Bi2SnCs5P (Pnma) | r2SCAN+rVV10 | magnetization M 0.00 μB/atom
Zn3CdS4 (P-43m) | r²SCAN | shear modulus of elasticity 29 GPa | Young's modulus E 77 GPa
Mg2Li2GeSe (R-3m), temperature: 300 | Boltzmann equation in PET-MAD, on a structure that the potential relaxed and DFT didn't | mean phonon thermal conductivity κph at 300 K from the Peierls-Boltzmann equation with a learned interatomic potential 4.57 W/m-K | BTE-calculated κ_latt in the direction of easiest heat flow at 300 K (ML interatomic potential) 4.69 W/m-K | smallest principal value of the MLIP-based BTE lattice thermal conductivity tensor at 300 K 4.33 W/m-K | highest-to-lowest directional ratio of lattice thermal conductivity κl at 300 K obtained by solving the BTE with a machine learning potential (MLP) 1.08 | average isotopically pure lattice thermal conductivity at 300 K (BTE, machine-learning potential) 4.72 W/m-K | mean relative phonon linewidth at 300 K (BTE, machine-learning potential) 2.17 %
Co2WHfSi2 (P-4m2) | HSE | calculated direct band gap 1.53 eV
Re2NaCs3N6 (Cc) | r²SCAN | formation energy -0.43 eV/atom
HgCdTe2 (P-4m2) | HSE | calculated direct band gap 0.72 eV
ZnInSbTe (Pca21), temperature: 600, bands: hse06, carriers: holes, doping: 19 | strained cells' stresses (r2SCAN) | longitudinal modulus CL as entered in AMSET 75 GPa
delta-MoN (P6_3mc) | r2SCAN+rVV10, from the optical spectrum | free-carrier plasma energy 3.46 eV
AgNa2PS4 (Pmn2_1) | revTPSS | average volume per atom 22.5 A^3/atom
(31-1) Y3CaO2N2 surface (C2/m) | r²SCAN | work function φ 2.20 eV
LiZn2AlS4 (I-4) | r2SCANh | calculated energy band gap 4.16 eV
Be7Zn2HgTe10 (P-4m2) | r2SCAN+rVV10 | ρ 5.61 g/cm³ | E_compound − E_competing phases 27 meV atom⁻¹ | cohesive energy Ec 3.22 eV/atom
Nb3TiO6 (R-3) | r²SCAN | shear modulus of elasticity 79 GPa | Young's modulus E 205 GPa
KBiC2O6 (P2_1) | rev-vdW-DF2 | formation energy -1.61 eV/atom
BiNd2O2 (I4/mmm) | r2SCAN+rVV10, from the Fermi surface | average Drude plasma frequency 4.41 eV
AlGaTeO6 (P-42_1m) | HSE | average volume per atom 9.9 A^3/atom
Zr7Sr2O16 (P-1) | r²SCAN | incompressibility 167 GPa
VO (Pmmn) | r²SCAN | incompressibility 187 GPa
Al3Hf5N (P6_3/mcm) | r²SCAN | formation energy -0.74 eV/atom
WMo3S8 (P63/mmc) | Boltzmann equation in r2SCAN+rVV10 (remark: relaxed again to a volume 9% larger than its try's) | off-diagonal share of the lattice thermal conductivity at 300 K from r2SCAN Boltzmann transport 0.60 % | lattice thermal conductivity anisotropy ratio κ_max/κ_min at 300 K (BTE, r2SCAN) 27.86 | lowest directional κL at 300 K (r2SCAN+vdW) 2.28 W/m-K | mean relative phonon linewidth at 300 K (dispersion-corrected r2SCAN) 0.2 % | average κL at 300 K (BTE, r2SCAN) 43.15 W/m-K
SnF3 (P4_2/mcm) | r2SCAN+rVV10 | ρ 5.03 g/cm³ | E_compound − E_competing phases 20 meV atom⁻¹ | cohesive energy Ec 4.12 eV/atom
Zn2BeNb4Ti (I4/mcm) | GGA-PBEsol | magnetization M 0.00 μB/atom
CaO2 (C2/c), gap: G0W0 | derived from HSE06, and from the Bethe-Salpeter equation (on r2SCAN's bands, from G0W0's gap), with any spin-orbit correction | lowest bright exciton energy (incl. any SOC shift) 6.16 eV
SnGaInZnO6 (R3) | HSE | formation energy -1.64 eV/atom
Tb2O7Se2 (P4_2/ncm), temperature: 300 | Boltzmann equation in r2SCAN | mean relative phonon linewidth at 300 K (r2SCAN) 1.8 % | proportion of the phonon thermal conductivity due to interband tunnelling at 300 K in r2SCAN 13 %
Cs2PbGe (P-42c) | r²SCAN | magnetization M 0.00 μB/atom
Mg2GeO4 (I-42d) | r²SCAN | magnetization M 0.00 μB/atom
(110) Ga2AgLiS4 surface (I-4) | r2SCAN+rVV10 | surface energy 0.65 J/m^2
Ti7SiO16 (R32) | r2SCANh (remark: without LO-TO splitting) | ω_max(Γ) 803 cm-1
Sn8LiCs4TeI3Cl16 (P1) | HSEsol | average volume per atom 34.7 A^3/atom
(0001) AgHfMgB3 surface (R-3m) | r²SCAN | surface energy 0.87 J/m^2
Al2MgO4 (R-3) | HSE | calculated direct band gap 6.01 eV